DFT results

Crystal  Space group  System  Functional  Remark  Result
Ta4Ni5Ir3  C2/m  -  BEEF-vdW  -  atomic volume 14.3 Å³ per atom
ordered Hf0.5Zr0.5Ag  P4mm  -  LAK  -  calculated band gap 0.00 eV
CsRbN3I  P42_12  -  DFT-r2SCAN  -  ε_s 6.3
RuAl2  I4/mmm  -  MACE-MPA-0 (machine-learned potential)  -  atomic volume 13.8 Å³ per atom
ScAlSi  I4/mmm  lattice parameters set to ScAlGe values  DFT-PBEsol  -  density of states within about 0.2 eV of the Fermi energy 0.437 states/eV per atom; direction-averaged Drude plasma frequency 4.225 eV; ab-plane unscreened plasma frequency 4.284 eV; unscreened plasma frequency along c 4.105 eV; orientation-averaged ρλ product 14.43 10⁻¹⁶ Ω m²; (ρλ)_ab 14.47 10⁻¹⁶ Ω m²
Al5N2P2Sb  R3m  -  HSE12s  -  atomic volume 17.1 Å³ per atom
Mg2Pb2SnS5  R3m  -1.2% uniaxial strain parallel to [0001]  DFT-r2SCAN  without LO-TO splitting  maximum zone-center phonon frequency (no LO-TO splitting) 324 cm⁻¹
YScCu2Ge2  P3m1  -  SCAN  -  density of states within about 0.2 eV of the Fermi energy 0.185 states/eV per atom
LaYSc2Sb2  Imma  -  DFT-r2SCAN  -  volumetric mass density 5.706 g/cm^3; ⟨d_NN⟩ 3.108 Å; lattice parameter along the a axis 6.251 Å; unit-cell edge length b 6.262 Å; c 16.69 Å; mean nearest-neighbour (NN) distance of yttrium for a coordination number of 5 3.234 Å
KBrF6  R-3  -  PET-MAD-S 1.6 (machine-learned potential)  -  E_f -1.62 eV atom⁻¹
KTlSeS  Ima2  +2.25% uniaxial strain parallel to [010]  DFT-HSE06  -  calculated band gap 2.12 eV
ordered Cd0.2Hg0.4Zn0.4S  R3m  -  DFT-HSE06  -  calculated band gap 1.46 eV
Sc2ZrGaO  P4/mmm  -  MACE-MPA-0 (machine-learned potential)  -  lowest zone-centre optic mode frequency (negative when imaginary) 128.8 cm⁻¹
Pb2SnBr6  R-3m  pressure: 1 GPa  RS-DDH  -  calculated band gap 3.17 eV
LaPtSn3  I4mm  -  PET-OMAD-S (machine-learned potential)  -  atomic volume 25.1 Å³ per atom
Ac2NTeI  C2/m  -  DFT-PBEsol  -  reciprocal of the direction-averaged inverse hole effective mass 0.808 m₀; maximum zone-centre vibrational frequency of the computational cell 446.1 cm⁻¹
Hg4SSeTe2  P-42m  -  PET-OMAD-S (machine-learned potential)  -  E_f -0.15 eV atom⁻¹
CrB3  R-3m  -  DFT-HSE06  -  lowest zone-centre optic mode frequency (negative when imaginary) 310.2 cm⁻¹
RuCuP  F-43m  -  SevenNet-l3i5 (machine-learned potential)  -  G_H 22.33 GPa; VRH Young's modulus 63.99 GPa; elastic stiffness c11 233.7 GPa; elastic stiffness c12 121.8 GPa; elastic stiffness c44 10.72 GPa; ν (Hill average) 0.433
BaYO2Cl  P4mm  -  DFT-r2SCAN  -  lowest zone-centre optic mode frequency (negative when imaginary) 111.7 cm⁻¹; average lattice thermal conductivity at room temperature 9.092 W/(m·K); phonon thermal conductivity κ_ph in the plane normal to c at room temperature 11.76 W/(m·K); c-axis κ_lat at room temperature 3.753 W/(m·K); isotopically pure lattice thermal conductivity κ_pure at room temperature, averaged over x, y and z 9.135 W/(m·K)
HfSe2  P63mc  -  vdW-DF3-opt1  -  atomic volume 24.9 Å³ per atom
SrHg3Ga  I4mm  +0.75% uniaxial strain parallel to [100]  DFT-r2SCAN  -  lowest zone-centre optic mode frequency (negative when imaginary) 21.45 cm⁻¹
SrCuAs  P6_3/mmc  -  DFT-HSE06  -  calculated lowest direct band-gap energy E_dir 0.906 eV
Y3LuB4  Cm  -0.8% equibiaxial strain in (001)  MS-B86bl  -  atomic volume 17.8 Å³ per atom
ordered In0.2Al0.8P  Imm2  -  TASK  -  calculated lowest direct band-gap energy E_dir 2.304 eV
Si3CSn2  Imm2  -  PET-OMAD-S (machine-learned potential)  without LO-TO splitting  maximum zone-center phonon frequency (no LO-TO splitting) 536 cm⁻¹
Mg2AgZn2Hg  C2/m  -  DFT-r2SCAN  -  density of states within about 0.2 eV of the Fermi energy 0.251 states/eV per atom
YCrF6  R-3  -  DFT-r2SCAN  doubtful: the cell's symmetry or starting geometry may have kept it from a lower structure; without LO-TO splitting  maximum zone-center phonon frequency (no LO-TO splitting) 650 cm⁻¹
ZnNi2AuN  P4/mmm  -  DFT-r2SCAN  -  atomic volume 11.7 Å³ per atom
ordered Ba0.25Sr0.75Sn0.25Ge0.75  Pmm2  -  DFT (LDA)  -  density of states within about 0.2 eV of the Fermi energy 0.375 states/eV per atom
Mg2CdHgZn2Te6  P2  +1.2% biaxial strain in the (001) plane  DFT-HSE06  -  lattice parameter along the a axis 4.604 Å; unit-cell edge length b 10.31 Å; c 7.451 Å; volumetric mass density 5.907 g/cm^3; ⟨d_NN⟩ 2.774 Å; smallest first-neighbour distance of magnesium 2.815 Å
ordered PbS0.75Se0.25  C2/m  -  DFT-HSE06  -  calculated band gap 0.84 eV